DFT results

Si(111) with a Mo$_5$Si$_3$ overlayer, with interfacial Ir
functional: r2SCAN
interface energy: 0.86 J/m²

ZnO(10-10) with a NiSb overlayer
functional: r2SCAN
interface energy: 1.21 J/m²

ScGa3 on InP(001)
functional: r2SCAN
interface energy: 0.34 J/m²

Si(001) with a LaSi overlayer, with interfacial Mo
functional: r2SCAN
interface energy: 0.52 J/m²

c-BN(110) with a TaMoN overlayer
functional: r2SCAN
interface energy: 2.54 J/m²

c-BN(001) with a Ta overlayer
functional: r2SCAN
interface energy: 3.13 J/m²

AlGaN$_2$(0001) with a MgIr$_2$ overlayer
functional: r2SCAN
interface energy: 0.75 J/m²

LaB6 on InGaP2(110)
functional: r2SCAN
interface energy: 0.83 J/m²